Simulation summary

rhombohedral Y₂CuGaTe₄ (space group R3m) by r2SCAN+rVV10 → calculated density 5.84 g cm⁻³, energy above the lowest-energy combination of other phases 107 meV/atom, cohesion energy 4.29 eV per atom